DFT results

| Formula | Case | Method | Remark | Result |
|---|---|---|---|---|
| rhodium thermal ALD on the Rh(211) surface by alternating Rh(CH$_{2}$CHCH$_{2}$)$_{3}$ and H$_{2}$ pulses | doses: 10 Pa for 2 s then 100 Pa for 10 s, with 5 s purges | a mean-field microkinetic model on rev-vdW-DF2 (worse than guessing on published processes) | this model missed its lab check; every site acts as a step edge in the model; the precursor already loosens a ligand as it lands; the model has no sink for the precursor's carbon, so any that stays limits growth; the precursor may go on decomposing, so the real window may end far lower; the film may be impure; the window has gaps | T$_{low}$ of the atomic layer deposition window, scanned from 50 to 400 °C 50 °C |
| molybdenum thermal ALD on the Mo(110) surface by alternating MoCl$_{4}$ and Si$_{2}$H$_{6}$ pulses | doses: 10 Pa for 2 s then 100 Pa for 10 s, with 5 s purges | a mean-field microkinetic model on RPBE//rev-vdW-DF2 (worse than guessing on published processes) | this model missed its lab check; some by-products' volatility is assumed | T$_{low}$ of the atomic layer deposition window, scanned from 50 to 400 °C 325 °C; maximum ALD window temperature in a 50–400 °C scan 400 °C |
| Ir growth on Ir(111) by thermal ALD with (EtCp)Ir(cod)–O$_{2}$–NH$_{3}$ cycles | doses: 10 Pa for 2 s then 100 Pa for 10 s then 100 Pa for 10 s, with 5 s purges, cod: 1,5-cyclooctadiene | a mean-field microkinetic model on r²SCAN+rVV10//rev-vdW-DF2 (worse than guessing on published processes) | this model missed its lab check; the model has no sink for the precursor's carbon, so any that stays limits growth | T$_{low}$ of the atomic layer deposition window, scanned from 50 to 400 °C 350 °C |
| thermal ALD Ru on Ru(10-15), pulse sequence Ru(Cp)2 → O$_{2}$ | doses: 10 Pa for 2 s then 100 Pa for 10 s, with 5 s purges | a mean-field microkinetic model on r²SCAN+rVV10//rev-vdW-DF2 (worse than guessing on published processes) | this model missed its lab check; every site acts as a step edge in the model; the precursor already loosens a ligand as it lands; the model has no sink for the precursor's carbon, so any that stays limits growth; saturation is unsure, as dense layers rebuild the surface; the window has gaps | T$_{low}$ of the atomic layer deposition window, scanned from 50 to 400 °C 200 °C |
| TiBr$_{4}$/purge/SiH$_{3}$Cl/purge sequence for thermal ALD of TiSi$_{2}$ on Si-terminated C49-TiSi$_{2}$(021) (cell with a < c < b) | doses: 10 Pa for 2 s then 100 Pa for 10 s, with 5 s purges | a mean-field microkinetic model on rev-vdW-DF2 (worse than guessing on published processes) | this model missed its lab check; some by-products' volatility is assumed; saturation is unsure, as dense layers rebuild the surface | T$_{low}$ of the atomic layer deposition window, scanned from 50 to 400 °C 250 °C; maximum ALD window temperature in a 50–400 °C scan 400 °C |
| RhSi growth on the Si-terminated (011) surface of MnP-type RhSi (lattice parameters b < a < c) by thermal ALD with RhF$_{6}$ first and SiH$_{2}$I$_{2}$ second | doses: 10 Pa for 2 s then 100 Pa for 10 s, with 5 s purges | a mean-field microkinetic model on r²SCAN+rVV10//rev-vdW-DF2 (worse than guessing on published processes) | this model missed its lab check; some by-products' volatility is assumed; saturation is unsure, as dense layers rebuild the surface; a dose's limit may be the assumed depth at some temperatures | T$_{low}$ of the atomic layer deposition window, scanned from 50 to 400 °C 375 °C; maximum ALD window temperature in a 50–400 °C scan 400 °C |
| CpNi(allyl)/SiH$_{3}$Cl thermal ALD process for NiSi$_{2}$ on Si-terminated NiSi$_{2}$(111) | doses: 10 Pa for 2 s then 100 Pa for 10 s, with 5 s purges | a mean-field microkinetic model on optB88-vdW//rev-vdW-DF2 (worse than guessing on published processes) | this model missed its lab check; growth from the precursor alone may be false; the model has no sink for the precursor's carbon, so any that stays limits growth; some by-products' volatility is assumed; saturation is unsure, as dense layers rebuild the surface | T$_{low}$ of the atomic layer deposition window, scanned from 50 to 400 °C 325 °C |